Simulation summary

Task: estimate the DFT-PBEsol result for the (001) surface of Ba2CuO3 (space group Immm) (12.9 Å film).
Answer: surface energy 0.43 J/m²

Q: What does PET-OMAD-S (machine-learned potential) give for A15 Nb$_{3}$Al?
A: The volume is 17.0 Å³ per atom.